Relaxed structures from a DFT study of these cases:
- an O vacancy with added H near the interface of amorphous Al2O3 on amorphous SiO2
- an O vacancy near the interface of amorphous Al2O3 on amorphous SiO2

They can include metastable forms and reference structures, such as a clean host or a free molecule. Learned potentials proposed many of the starting structures, and made any amorphous part.

A periodic cell (Al52HO147Si35, net moment 1 μB), relaxed in r2SCAN:
235
Lattice="11 0 0 0 11 0 0 0 24.3453" pbc="T T T"
Al 2.126 8.888 -0.002
Al 5.406 1.028 0.104
Al 2.47 2.821 0.087
O 0.925 1.994 0.265
O 3.022 6.072 0.337
Si 7.047 7.429 0.285
O 3.959 8.894 0.28
O 4.085 2.137 0.463
Si 8.826 5.188 0.462
Al 5.937 4.807 0.607
O 2.194 10.578 0.663
Al 0.498 0.368 0.898
Al 10.498 2.881 0.871
O 7.594 4.37 1.188
O 5.99 6.538 1.193
Al 9.835 7.75 1.195
O 8.073 8.316 1.233
O 9.676 1.393 1.291
O 1.78 8.095 1.556
Al 3.713 10.205 1.563
O 5.15 0.213 1.714
O 9.485 6.053 1.707
O 2.533 3.479 1.768
Al 2.345 6.431 1.887
O 5.359 4.075 2.074
Al 4.123 2.888 2.159
O 10.835 3.567 2.455
Al 8.538 1.257 2.614
O 10.499 8.484 2.589
O 0.515 10.877 2.631
Al 7.436 9.076 2.829
O 7.533 10.823 2.802
O 1.157 5.567 2.879
Al 5.367 6.774 2.932
Al 1.215 9.212 2.86
O 7.08 2.263 2.999
Al 7.068 4.11 3.026
O 5.854 8.42 2.993
Al 10.237 5.156 3.077
O 3.012 9.897 3.136
Al 1.483 3.724 3.171
O 3.605 6.547 3.198
Al 5.926 0.864 3.263
O 4.364 1.953 3.635
O 8.673 4.398 3.775
O 6.233 5.556 3.927
Al 0.242 0.893 4.034
O 9.544 1.421 4.074
O 1.499 2.091 4.064
O 8.425 8.346 4.078
Al 10.215 7.94 4.32
O 2.769 4.101 4.374
O 10.225 6.202 4.496
O 0.981 8.532 4.48
Al 3.819 10.265 4.647
O 5.513 10.709 4.57
Al 2.979 5.789 4.75
Al 3.092 2.366 4.996
Al 9.133 5.093 5.504
O 0.235 10.866 5.506
O 2.985 0.534 5.575
Al 9.236 2.371 5.556
O 10.568 3.572 5.627
O 3.522 8.785 5.589
Al 7.776 8.11 5.721
O 4.325 5.736 5.84
Al 6.152 5.86 5.767
O 7.912 6.333 5.868
O 6.767 1.589 5.98
Al 1.844 8.336 5.961
O 1.897 6.581 6.099
O 7.975 9.906 6.11
Al 6.519 10.915 6.06
O 6.045 7.683 6.185
O 9.948 8.384 6.176
O 8.254 3.645 6.278
Al 9.687 10.37 6.467
Al 1.613 0.158 6.594
O 3.387 2.993 6.699
O 9.501 1.163 6.803
Al 4.684 8.525 6.88
Al 6.87 2.935 7.05
O 5.945 4.431 6.981
O 9.979 5.569 7.171
O 5.543 10.034 7.168
Al 10.706 3.991 7.33
Al 4.211 4.565 7.268
O 1.689 9.526 7.347
Al 10.046 7.253 7.561
O 1.25 1.424 7.737
O 1.373 4.267 7.757
Al 1.803 5.962 7.821
O 10.096 10.362 8.233
Al 2.395 2.849 8.301
H 7.433 5.727 8.341
O 3.478 5.928 8.318
Al 10.528 1.185 8.373
O 0.594 7.151 8.443
O 3.985 8.79 8.508
O 10.046 2.925 8.591
O 8.807 8.002 8.61
O 6.622 2.436 8.733
Al 5.669 9.714 8.94
O 4.045 3.682 9.004
Al 2.43 9.427 9.02
O 7.293 10.536 9.121
Al 8.814 9.681 9.247
Al 7.522 6.958 9.269
O 4.977 0.242 9.554
Al 5.729 3.668 9.706
O 6.194 8.086 9.67
Al 8.943 3.287 9.948
O 1.788 2.752 9.993
O 2.439 10.897 9.969
Al 6.61 1.009 10.064
Al 3.634 5.334 10.137
O 10.896 0.904 10.237
O 1.69 5.496 10.19
Al 0.725 6.971 10.242
O 5.542 5.317 10.313
O 1.909 8.302 10.359
O 8.437 1.559 10.527
Al 1.614 1.243 10.881
O 9.212 10.003 10.894
O 7.771 6.689 11.014
Al 4.108 10.912 11.046
O 5.936 2.582 11.105
O 10.145 3.978 11.117
O 3.974 6.894 11.11
O 10.293 7.313 11.077
Si 9.583 0.519 11.163
Al 5.819 6.988 11.179
Al 1.343 3.989 11.298
Si 2.982 8.063 11.638
O 5.939 0.095 11.7
O 3.263 4.184 11.673
O 3.798 9.389 11.827
O 3.143 1.048 12.018
Si 9.017 7.094 12.025
O 7.847 3.915 12.229
O 0.939 2.271 12.332
Si 6.519 3.083 12.563
Si 9.398 4.325 12.556
O 9.849 0.83 12.712
O 0.929 5.017 12.68
O 2.049 7.466 12.803
O 6.011 7.735 12.752
O 9.32 5.846 13.011
O 8.562 8.261 13.034
O 5.408 4.047 13.248
Si 3.776 4.105 13.228
Si 6.182 0.315 13.289
O 6.918 1.771 13.429
Si 10.743 1.993 13.425
Si 3.333 1.169 13.649
Si 1.718 6.057 13.59
O 9.907 3.337 13.703
Si 7.085 8.443 13.714
O 6.932 10.061 13.932
O 4.75 0.511 14.019
O 3.267 2.749 13.988
O 3.156 5.381 14.025
O 2.25 0.268 14.427
O 0.767 6.482 14.802
O 0.082 1.496 14.907
O 7.036 7.801 15.203
Si 1.167 0.535 15.599
O 0.504 10.186 16.141
Si 0.036 6.495 16.218
O 9.864 5.386 16.407
O 10.35 7.937 16.493
O 1.87 1.282 16.819
Si 6.902 7.842 16.806
O 1.188 6.229 17.305
O 5.445 7.294 17.26
Si 10.771 9.287 17.266
O 7.164 9.404 17.286
O 8.17 1.192 17.548
O 7.844 6.701 17.466
O 1.747 3.683 17.728
Si 8.879 5.493 17.703
O 8.212 4.001 17.918
O 3.222 8.266 17.939
O 9.538 10.048 17.952
Si 8.031 10.593 18.024
Si 1.911 2.148 18.158
Si 1.917 5.189 18.277
O 3.478 5.636 18.275
Si 4.262 7.072 18.309
O 0.721 8.921 18.508
Si 8.041 2.507 18.553
O 3.349 1.922 18.868
O 9.779 6.026 18.951
Si 2.226 8.915 19.027
O 0.807 1.592 19.238
O 6.569 2.263 19.223
O 2.671 10.422 19.312
O 7.382 10.755 19.517
O 1.158 5.204 19.719
O 9.111 2.399 19.796
Si 3.393 0.707 19.94
O 4.747 7.209 19.87
Si 6.401 0.91 20.124
O 4.909 0.333 20.2
Si 10.698 5.699 20.246
O 2.344 8.002 20.356
Si 0.871 1.32 20.857
O 9.766 4.658 21.044
Si 3.691 7.472 21.087
O 2.463 1.159 21.22
Si 9.638 3.087 21.18
O 10.98 6.811 21.349
O 0.076 0.043 21.441
O 6.697 1.278 21.642
O 0.128 2.566 21.555
O 3.411 6.194 22.009
O 4.288 8.676 21.991
O 9.86 8.918 22.14
O 8.627 2.792 22.402
Si 10.969 7.811 22.59
Si 10.123 10.426 22.613
O 8.737 0.211 22.797
Si 7.767 1.491 22.806
O 1.457 8.388 22.874
O 2.543 3.974 23.188
Si 3.487 5.269 23.34
Si 4.956 9.207 23.328
O 5.114 10.777 23.325
O 5.043 4.805 23.525
O 6.334 8.39 23.594
O 7.944 6.259 23.914
O 10.474 7.263 24.033
O 10.783 10.303 24.091
O 6.964 1.715 24.187
O 9.904 4.186 24.249

A periodic cell (Al52HO147Si35, net moment 1 μB), relaxed in r2SCAN:
235
Lattice="11 0 0 0 11 0 0 0 24.3453" pbc="T T T"
Al 2.205 8.851 0.118
Al 5.457 1.031 0.166
Al 2.516 2.824 0.181
O 0.971 2.021 0.339
Si 7.091 7.416 0.297
O 4.034 9.021 0.331
O 4.084 2.066 0.539
Si 8.868 5.209 0.477
O 3.232 6.023 0.462
Al 5.976 4.86 0.682
Al 0.339 0.405 0.935
Al 10.615 2.99 0.941
O 1.747 10.311 0.9
Al 9.912 7.779 1.132
O 8.167 8.38 1.113
O 7.658 4.383 1.225
O 6.145 6.557 1.34
O 9.704 1.567 1.36
O 1.892 7.964 1.621
O 9.534 6.1 1.724
O 5.355 0.251 1.782
O 2.589 3.476 1.884
Al 2.601 6.441 2.017
Al 4.508 9.709 1.959
O 5.405 3.986 2.058
Al 4.163 2.817 2.223
O 10.989 3.775 2.507
O 10.545 8.619 2.465
O 5.875 8.694 2.544
Al 7.605 9.192 2.644
Al 1.349 9.421 2.628
O 0.455 0.049 2.738
Al 8.599 1.35 2.669
O 7.685 10.883 2.892
Al 7.04 4.097 3.017
O 7.127 2.295 3.064
Al 10.094 5.153 3.139
O 3.2 9.895 3.119
Al 5.568 7.013 3.237
Al 1.625 3.82 3.333
O 1.572 5.656 3.26
O 3.834 6.707 3.301
Al 5.988 0.93 3.377
O 4.424 1.953 3.745
O 8.626 4.412 3.827
O 6.241 5.469 3.925
O 8.441 8.263 3.884
Al 0.269 1.011 4.133
O 9.58 1.539 4.122
Al 10.31 8.003 4.189
O 1.528 2.222 4.261
O 1.021 8.654 4.325
O 3.021 4.121 4.537
O 10.181 6.248 4.491
O 5.513 10.629 4.506
Al 2.931 5.884 4.7
Al 3.81 10.25 4.732
O 5.901 7.732 5.03
Al 3.163 2.401 5.125
Al 7.623 8.08 5.431
Al 9.038 5.123 5.538
O 0.235 10.903 5.544
Al 9.168 2.357 5.611
O 3.428 8.766 5.607
O 3.022 0.556 5.673
O 10.462 3.599 5.696
Al 6.053 5.833 5.685
O 6.777 1.466 5.817
Al 1.724 8.371 5.878
O 4.244 6.096 6.043
O 7.784 6.389 5.966
O 1.747 6.607 6.035
O 8.007 9.79 5.961
Al 6.543 10.774 5.97
O 10.089 8.396 6.13
O 8.17 3.634 6.33
Al 9.694 10.284 6.421
Al 1.609 0.121 6.621
O 5.718 4.265 6.613
Al 4.713 8.093 6.671
O 9.413 1.087 6.805
Al 6.716 2.844 6.854
O 3.276 3.039 6.913
O 5.579 9.725 6.936
O 9.801 5.58 7.211
O 1.601 9.492 7.348
Al 10.47 3.982 7.399
Al 4.169 4.664 7.409
Al 9.893 7.287 7.533
Al 1.58 5.956 7.674
O 1.126 1.344 7.766
O 1.129 4.267 7.824
Al 2.082 2.808 8.241
O 9.968 10.246 8.223
Al 10.4 1.066 8.358
O 3.162 5.884 8.374
O 3.964 8.725 8.393
O 6.564 2.395 8.539
O 0.426 7.097 8.458
O 9.983 2.818 8.638
O 8.567 7.881 8.589
Al 5.532 9.72 8.701
Al 2.425 9.304 8.942
O 7.194 10.616 8.876
O 6.332 5.534 9.124
O 4.304 3.961 9.162
Al 8.598 9.612 9.164
Al 7.178 6.99 9.344
O 4.893 0.231 9.44
Al 6.064 3.849 9.479
H 7.972 4.206 9.621
O 6.16 8.403 9.799
Al 6.525 1.047 9.864
O 1.805 2.684 9.997
O 2.4 10.73 9.989
Al 9.027 3.159 10.076
Al 3.388 5.211 10.109
O 10.843 0.783 10.231
Al 0.602 6.907 10.227
O 1.94 8.123 10.292
O 1.549 5.432 10.36
O 8.394 1.499 10.49
O 9 9.938 10.827
Al 1.589 1.13 10.852
O 6.038 2.738 10.924
O 4.171 6.666 11.046
Al 4.106 10.797 10.957
Si 9.496 0.411 11.127
O 7.548 6.912 11.148
O 10.178 7.29 11.07
O 10.238 3.924 11.164
Al 1.252 3.899 11.39
Al 5.708 7.792 11.401
Si 3.043 7.81 11.483
O 4.061 9.069 11.529
O 5.899 0.122 11.62
O 3.187 4.13 11.683
O 3.112 0.842 12.014
O 7.945 3.887 12.137
Si 8.916 7.131 12.061
O 0.918 2.159 12.324
Si 6.541 3.159 12.423
Si 9.466 4.32 12.595
O 9.781 0.752 12.668
O 2.162 7.308 12.72
O 0.878 4.897 12.84
O 9.271 5.843 12.997
O 5.436 4.15 13.083
O 6.003 8.082 13.054
Si 6.212 0.365 13.21
Si 3.808 4.063 13.191
O 8.633 8.285 13.152
O 6.826 1.863 13.334
Si 10.696 1.887 13.405
Si 3.376 1.061 13.629
Si 1.74 5.981 13.637
O 9.888 3.251 13.707
O 3.413 2.652 13.907
Si 7.234 8.661 13.901
O 7.173 10.295 13.915
O 4.782 0.359 13.969
O 3.168 5.282 14.059
O 2.286 0.228 14.46
O 0.849 6.573 14.826
O 0.049 1.361 14.867
O 7.188 8.057 15.387
Si 1.203 0.539 15.624
Si 0.11 6.57 16.254
O 0.599 10.229 16.292
O 9.917 5.478 16.417
O 10.421 8.007 16.548
O 1.913 1.423 16.738
Si 6.978 7.958 16.982
O 1.257 6.273 17.334
O 5.526 7.335 17.352
Si 10.818 9.33 17.382
O 7.175 9.499 17.526
O 8.27 1.261 17.618
O 7.941 6.802 17.571
Si 8.955 5.561 17.737
O 1.744 3.736 17.753
O 8.262 4.079 17.887
O 3.251 8.224 17.974
Si 1.917 2.193 18.139
O 9.581 10.088 18.063
Si 8.096 10.698 18.181
Si 1.97 5.226 18.318
O 3.546 5.627 18.302
Si 4.319 7.067 18.373
Si 8.08 2.61 18.57
O 0.758 8.923 18.615
O 3.343 1.961 18.868
O 9.869 6.018 18.995
O 6.568 2.385 19.146
Si 2.288 8.918 19.064
O 0.8 1.567 19.161
O 2.786 10.425 19.227
O 7.45 10.957 19.662
O 9.11 2.555 19.843
O 1.236 5.247 19.769
Si 3.409 0.727 19.922
O 4.783 7.202 19.938
O 4.939 0.447 20.228
Si 6.397 1.112 20.159
Si 10.779 5.745 20.311
O 2.406 8.046 20.415
Si 0.84 1.334 20.794
O 2.415 1.087 21.175
Si 9.717 3.161 21.235
O 9.838 4.746 21.165
Si 3.735 7.498 21.16
O 10.896 0.159 21.349
O 0.092 6.911 21.339
O 0.248 2.672 21.46
O 6.615 1.694 21.628
O 4.308 8.741 22.024
O 3.458 6.243 22.115
O 9.895 8.959 22.118
O 8.452 0.135 22.523
O 8.814 2.725 22.494
Si 9.945 10.512 22.523
Si 0.043 7.907 22.589
Si 7.728 1.557 22.779
O 1.51 8.493 22.946
O 2.653 3.983 23.284
Si 5.022 9.255 23.34
O 5.298 10.802 23.322
Si 3.609 5.27 23.413
O 5.18 4.846 23.537
O 6.321 8.321 23.6
O 7.989 6.257 23.916
O 10.532 7.273 23.987
O 10.475 10.596 24.021
O 6.998 1.758 24.201
O 9.993 4.251 24.288

A periodic cell (Al52HO147Si35, charge -1), relaxed in r2SCAN:
235
Lattice="11 0 0 0 11 0 0 0 24.3453" pbc="T T T"
Al 2.251 8.812 0.133
Al 5.493 0.974 0.186
Al 2.581 2.796 0.179
O 1.026 2.005 0.34
Si 7.141 7.398 0.33
O 3.255 6.029 0.44
O 4.083 8.967 0.357
Si 8.911 5.184 0.495
O 4.153 2.047 0.564
Al 6.037 4.857 0.728
Al 0.393 0.388 0.939
Al 10.663 2.976 0.939
O 1.792 10.284 0.896
O 8.21 8.377 1.136
Al 9.955 7.776 1.155
O 7.711 4.356 1.253
O 9.747 1.559 1.371
O 6.212 6.543 1.38
O 1.945 7.946 1.642
O 9.598 6.09 1.718
O 5.416 0.18 1.791
O 2.651 3.488 1.85
Al 2.672 6.429 2.023
Al 4.567 9.643 1.991
O 5.462 4.006 2.114
Al 4.219 2.835 2.237
O 0.055 3.779 2.482
O 10.611 8.608 2.481
O 5.929 8.652 2.624
Al 1.406 9.407 2.648
O 0.509 0.039 2.739
Al 8.64 1.357 2.689
Al 7.648 9.186 2.676
O 7.732 10.882 2.899
O 7.162 2.282 3.121
Al 7.099 4.098 3.095
Al 10.186 5.168 3.139
O 3.254 9.86 3.133
Al 1.688 3.819 3.301
O 1.621 5.653 3.251
O 3.901 6.696 3.311
Al 6.026 0.889 3.397
Al 5.638 6.985 3.382
O 4.463 1.904 3.711
O 8.721 4.422 3.811
O 8.506 8.277 3.899
Al 0.316 1.013 4.127
O 9.634 1.571 4.125
O 6.308 5.435 4.058
O 1.568 2.23 4.226
Al 10.376 8.014 4.219
O 3.109 4.102 4.449
O 1.089 8.671 4.355
O 10.28 6.255 4.493
O 5.562 10.604 4.558
Al 2.997 5.862 4.703
Al 3.856 10.215 4.754
Al 3.214 2.371 5.076
O 5.998 7.713 5.149
Al 9.139 5.114 5.55
Al 7.745 8.118 5.479
O 3.042 0.531 5.638
Al 9.245 2.404 5.618
O 3.519 8.729 5.638
O 0.263 10.948 5.555
O 10.51 3.649 5.723
Al 6.194 5.87 5.871
O 7.949 6.416 5.942
Al 1.807 8.377 5.907
O 6.617 1.458 6
O 4.316 6.021 6.006
O 8.046 9.854 5.965
O 1.84 6.609 6.064
O 10.103 8.423 6.109
Al 6.53 10.759 6.079
O 8.128 3.62 6.218
Al 9.73 10.338 6.436
Al 1.639 0.179 6.639
O 9.44 1.143 6.81
O 3.355 3.019 6.772
Al 4.754 8.045 6.775
O 5.851 4.375 6.941
Al 6.752 2.856 6.988
O 5.671 9.606 7.038
O 9.882 5.577 7.247
Al 4.148 4.63 7.323
O 1.629 9.537 7.329
Al 10.658 4.026 7.425
Al 9.961 7.302 7.522
O 1.204 1.442 7.764
O 1.321 4.298 7.797
Al 1.726 6.007 7.753
O 10.018 10.327 8.224
Al 2.343 2.872 8.336
Al 10.468 1.154 8.364
O 3.354 5.937 8.363
O 0.519 7.159 8.418
O 3.913 8.724 8.408
O 8.62 7.992 8.483
O 9.968 2.904 8.597
O 6.476 2.388 8.665
Al 5.507 9.649 8.818
Al 7.048 7.099 8.87
O 3.967 3.707 9.037
Al 2.388 9.361 8.968
O 7.172 10.562 8.957
Al 8.659 9.656 9.167
O 4.845 0.195 9.436
H 7.788 4.298 9.514
Al 5.684 3.676 9.653
O 6.06 8.256 9.832
Al 6.482 0.976 9.934
O 2.342 10.839 9.942
O 1.711 2.733 10.014
Al 8.901 3.242 9.972
Al 3.553 5.327 10.15
O 10.803 0.874 10.224
O 5.481 5.334 10.232
Al 0.657 6.956 10.205
O 1.601 5.478 10.259
O 1.864 8.261 10.337
O 8.338 1.553 10.452
O 7.652 6.68 10.777
O 9.036 10.001 10.822
Al 1.528 1.2 10.861
O 5.859 2.578 11.039
O 10.195 7.303 10.97
Al 4.012 10.863 10.968
Si 9.457 0.495 11.109
O 10.114 3.939 11.1
O 3.93 6.861 11.129
Al 5.796 6.987 11.156
Al 1.27 3.971 11.317
O 5.832 0.085 11.594
Si 2.926 8.029 11.622
O 3.204 4.164 11.675
Si 8.865 7.059 11.829
O 3.716 9.371 11.827
O 3.071 1.019 11.965
O 7.818 3.817 12.127
O 0.854 2.203 12.339
Si 6.459 3.04 12.493
Si 9.34 4.3 12.52
O 9.704 0.821 12.66
O 0.859 4.95 12.745
O 1.984 7.422 12.78
O 5.956 7.601 12.796
O 9.181 5.834 12.868
O 8.468 8.216 12.891
Si 6.094 0.266 13.187
O 5.38 4.023 13.208
Si 3.743 4.081 13.212
O 6.833 1.718 13.354
Si 10.63 1.945 13.398
Si 3.269 1.135 13.593
Si 1.678 6.025 13.59
O 9.826 3.315 13.687
Si 7.044 8.393 13.666
O 6.855 10.015 13.818
O 4.676 0.448 13.948
O 3.244 2.712 13.955
O 3.121 5.35 14.023
O 2.174 0.261 14.39
O 0.768 6.498 14.819
O 10.947 1.398 14.872
O 7.075 7.854 15.208
Si 1.115 0.551 15.578
Si 0.075 6.538 16.248
O 0.545 10.221 16.255
O 9.912 5.423 16.447
O 10.383 7.977 16.534
O 1.838 1.409 16.71
Si 6.944 7.899 16.812
O 1.242 6.291 17.325
O 5.493 7.346 17.294
O 7.208 9.46 17.307
Si 10.798 9.303 17.352
O 7.892 6.762 17.474
O 8.256 1.232 17.571
O 1.801 3.748 17.708
Si 8.917 5.549 17.73
O 8.242 4.059 17.914
O 3.265 8.287 17.989
Si 1.92 2.2 18.091
O 9.565 10.057 18.052
Si 8.068 10.644 18.072
Si 1.956 5.238 18.295
O 3.522 5.674 18.316
Si 4.318 7.104 18.353
Si 8.069 2.565 18.547
O 0.744 8.888 18.583
O 3.355 1.911 18.784
O 9.805 6.076 18.99
O 6.56 2.325 19.126
Si 2.259 8.909 19.083
O 0.809 1.645 19.16
O 2.674 10.429 19.327
O 7.378 10.852 19.543
O 1.172 5.216 19.722
O 9.097 2.489 19.824
Si 3.39 0.739 19.904
O 4.809 7.226 19.914
Si 6.383 1.027 20.105
O 4.91 0.397 20.185
Si 10.733 5.745 20.284
O 2.414 7.998 20.411
Si 0.864 1.399 20.789
O 9.765 4.735 21.096
Si 3.761 7.471 21.148
O 2.45 1.215 21.16
Si 9.672 3.152 21.205
O 10.989 0.17 21.338
O 0.098 6.851 21.364
O 0.205 2.695 21.474
O 6.624 1.566 21.587
O 4.334 8.694 22.042
O 3.525 6.191 22.086
O 9.992 8.967 22.078
O 8.534 0.131 22.471
O 8.749 2.744 22.457
Si 10.03 10.517 22.498
Si 0.094 7.888 22.588
Si 7.739 1.51 22.742
O 1.575 8.438 22.951
O 2.728 3.95 23.277
O 5.302 10.761 23.328
Si 3.667 5.25 23.415
Si 5.053 9.209 23.357
O 5.236 4.838 23.581
O 6.366 8.295 23.622
O 8.037 6.241 23.938
O 10.558 7.303 23.993
O 10.532 10.605 24.003
O 7.028 1.69 24.174
O 10.023 4.224 24.276

A periodic cell (Al52HO147Si35, charge +1), relaxed in r2SCAN:
235
Lattice="11 0 0 0 11 0 0 0 24.3453" pbc="T T T"
Al 2.338 8.4 0.03
Al 5.32 0.991 0.119
Al 2.438 2.874 0.113
O 2.829 6.317 0.184
Si 7.08 7.38 0.255
O 0.982 1.928 0.39
O 4.141 8.698 0.361
O 4.006 2.117 0.493
Si 8.867 5.131 0.455
Al 5.961 4.767 0.574
O 2.32 10.288 0.589
Al 0.808 0.189 0.764
Al 10.464 2.788 0.887
O 9.403 1.508 1.234
O 7.613 4.324 1.168
O 6.012 6.502 1.171
Al 9.805 7.731 1.221
O 8.045 8.278 1.254
Al 3.769 10.012 1.593
O 5.097 0.163 1.723
O 9.511 6.02 1.698
O 1.783 7.967 1.667
O 2.562 3.66 1.75
Al 2.317 6.292 1.909
O 5.38 4.045 2.05
Al 4.101 2.909 2.163
O 10.848 3.538 2.446
O 0.556 10.808 2.516
Al 8.444 1.243 2.606
O 10.458 8.459 2.622
Al 7.376 9.045 2.836
O 7.457 10.792 2.821
Al 5.362 6.727 2.895
Al 1.193 9.131 2.875
Al 7.069 4.072 3.008
O 1.155 5.528 3.003
O 5.779 8.398 2.991
O 7.012 2.233 3.116
Al 10.242 5.123 3.073
Al 1.462 3.658 3.177
O 3.615 6.415 3.156
O 2.997 9.812 3.161
Al 5.854 0.822 3.252
O 4.311 1.929 3.613
O 8.681 4.381 3.724
Al 0.228 0.794 3.927
O 6.244 5.535 3.908
O 9.542 1.351 4.014
O 1.49 1.994 3.987
O 8.35 8.301 4.094
Al 10.142 7.903 4.335
O 2.727 4.013 4.392
O 10.177 6.17 4.505
O 0.905 8.49 4.523
O 5.46 10.732 4.617
Al 2.898 5.715 4.72
Al 3.782 10.206 4.67
Al 3.057 2.288 4.973
Al 9.341 2.306 5.486
Al 9.076 5.06 5.452
O 0.154 10.806 5.457
O 2.92 0.472 5.578
O 10.635 3.478 5.629
O 3.462 8.722 5.609
Al 6.101 5.837 5.722
O 4.279 5.656 5.783
Al 7.734 8.083 5.758
O 7.861 6.281 5.925
Al 1.787 8.259 5.981
O 8.217 3.531 6.057
O 1.848 6.511 6.138
O 7.87 9.905 6.103
Al 6.414 10.922 6.137
O 5.988 7.626 6.201
O 9.777 8.302 6.228
O 6.414 1.566 6.457
Al 9.589 10.302 6.453
Al 1.521 0.096 6.554
O 3.333 2.94 6.678
O 9.434 1.097 6.766
Al 4.617 8.442 6.893
O 5.957 4.479 7.013
Al 6.956 3.028 7.089
O 9.888 5.44 7.141
Al 4.187 4.512 7.208
O 5.459 9.951 7.183
Al 10.682 3.908 7.325
O 1.604 9.474 7.353
Al 9.835 7.108 7.605
O 1.168 1.35 7.723
O 1.326 4.207 7.796
Al 1.728 5.909 7.879
Al 2.356 2.777 8.245
O 9.946 10.257 8.231
Al 10.43 1.102 8.349
O 3.45 5.887 8.277
O 0.426 7.064 8.463
O 3.915 8.736 8.526
O 9.934 2.849 8.555
O 8.523 7.753 8.662
O 7.182 2.957 8.877
O 4.074 3.608 8.93
Al 5.603 9.693 8.921
Al 2.361 9.378 9.002
Al 8.69 9.477 9.245
O 7.242 10.472 9.156
H 8.219 5.224 9.301
O 5.001 0.232 9.634
Al 5.71 3.638 9.603
Al 7.224 6.573 9.564
O 6.11 8.128 9.741
Al 8.768 3.242 9.86
O 5.718 5.368 9.88
O 1.819 2.688 9.957
Al 3.739 5.377 10.042
O 2.426 10.825 9.999
O 1.697 5.515 10.137
O 10.875 0.807 10.193
Al 0.601 6.915 10.25
Al 6.648 0.786 10.294
O 1.867 8.215 10.336
O 8.411 1.454 10.58
Al 1.575 1.201 10.861
O 10.11 4.005 10.912
O 9.156 9.891 10.874
O 5.86 2.498 10.989
Al 4.043 10.851 11.046
Si 9.586 0.395 11.139
O 10.171 7.26 11.118
Al 1.381 3.981 11.202
O 4.089 6.816 11.185
O 7.513 6.902 11.306
Al 5.739 7.694 11.443
O 3.319 4.205 11.552
Si 2.957 7.946 11.572
O 3.944 9.203 11.639
O 5.993 0.01 11.822
O 7.839 3.857 11.756
O 3.111 0.929 12.07
Si 8.927 7.127 12.139
O 0.921 2.282 12.252
Si 9.368 4.301 12.343
Si 6.51 3.123 12.377
O 0.905 4.991 12.596
O 9.945 0.687 12.677
O 2.028 7.434 12.769
O 5.474 4.174 13.04
O 9.182 5.751 12.967
O 6.003 8.216 13.047
Si 3.831 4.148 13.111
O 8.652 8.287 13.219
Si 10.72 1.967 13.334
Si 6.263 0.398 13.387
O 6.912 1.905 13.353
O 9.742 3.237 13.469
Si 1.677 6.014 13.557
Si 3.382 1.172 13.681
O 3.4 2.775 13.872
O 3.146 5.368 13.933
Si 7.242 8.686 13.95
O 4.805 0.52 14.072
O 7.199 10.323 14.116
O 2.287 0.351 14.511
O 0.106 1.619 14.841
O 0.725 6.411 14.774
O 7.178 7.979 15.383
Si 1.132 0.644 15.616
O 0.412 10.313 16.119
Si 0.001 6.545 16.208
O 9.798 5.478 16.435
O 10.36 8.019 16.418
O 1.797 1.387 16.849
Si 6.906 7.94 16.97
Si 10.733 9.36 17.24
O 1.151 6.31 17.302
O 5.433 7.339 17.26
O 7.074 9.494 17.481
O 8.165 1.261 17.635
O 7.838 6.796 17.626
O 1.702 3.779 17.715
Si 8.859 5.557 17.772
O 3.212 8.344 17.924
O 8.183 4.069 17.961
O 9.491 10.073 17.964
Si 8.012 10.676 18.143
Si 1.852 2.257 18.187
Si 1.885 5.275 18.282
O 3.447 5.712 18.255
Si 4.236 7.14 18.3
O 0.708 8.985 18.456
Si 8.005 2.587 18.623
O 3.287 2.023 18.9
O 9.795 6.041 19.002
Si 2.205 8.999 19
O 0.733 1.733 19.258
O 6.515 2.346 19.253
O 2.623 10.517 19.26
O 7.391 10.878 19.644
O 1.17 5.278 19.744
Si 3.337 0.78 19.943
O 9.051 2.497 19.882
O 4.721 7.275 19.858
O 4.856 0.401 20.199
Si 6.341 1.011 20.181
Si 10.71 5.747 20.303
O 2.326 8.103 20.343
Si 0.791 1.367 20.858
O 9.801 4.713 21.137
Si 3.649 7.507 21.062
O 2.384 1.19 21.221
O 10.96 0.068 21.319
Si 9.59 3.15 21.278
O 10.979 6.89 21.368
O 6.561 1.429 21.7
O 0.058 2.562 21.658
O 3.345 6.178 21.914
O 4.256 8.619 22.063
O 9.825 8.967 22.166
O 8.539 2.88 22.476
Si 10.956 7.886 22.619
Si 10.043 10.509 22.556
O 8.631 0.271 22.713
Si 7.676 1.561 22.845
O 1.46 8.395 22.92
O 2.442 4.045 23.232
Si 3.389 5.337 23.291
Si 5.021 9.132 23.353
O 5.12 10.702 23.364
O 6.423 8.328 23.514
O 4.916 4.873 23.594
O 7.977 6.201 23.907
O 10.741 10.491 23.999
O 10.457 7.322 24.055
O 6.844 1.752 24.218
O 9.985 4.16 24.266
